{"formula": "bare W(110) versus amorphous Si3N4 with 4.3 NH2 and 4.3 NH per nm²", "case": "initial uptake of Hf(NO3)4 after the inhibitor acetylacetone (enol) (100 Pa; a layer with a one-molecule gap in each cell wherever it stays), under 10 Pa of precursor", "xc": "transition-state theory on optB88-vdW//r²SCAN+rVV10 (no better than guessing on published processes)", "remark": "r2SCAN+rVV10 missed its lab check on sticking probabilities; first steps on ideal surfaces, not a film's selectivity; one patch of a glass that a learned potential made; the limits are for a further step that takes 1 s or no time; the slab has a lower form; this approach missed its lab check on selectivity; uptake on Si3N4 may be too high; uptake on W(110) may be too high", "log10 uptake-rate ratio, W(110) over Si3N4, at 250 °C (lower bound)": 0.0, "maximum log10 ratio of uptake rates, W(110) over Si3N4, at 250 °C (upper bound)": 16.8}